Simulation summary

crystal & case & theory & remark & mean energy of the lowest Zr d level in the conduction band (above the valence band edge) [eV] & bottom of the lowest Zr d level in the conduction band (above the valence band edge) [eV] & top of the lowest Zr d level in the conduction band (above the valence band edge) [eV] & filling of the lowest Zr d level in the conduction band [%] & share on Zr of the lowest Zr d level in the conduction band [%] \\
\hline
heavily zirconium-doped β-Ga$_2$O$_3$ (C2/m) with dopants occupying 8.33% of the gallium sites (3.2×10²¹ atoms/cm³) & periodic supercell, dopant charge state q = 0, site next to 6 O, undoped r2SCAN cell parameters, SOC not included & LAK on r2SCAN geometries & not checked against measurements & 5.33 & 5.15 & 5.41 & 7 & 67 \\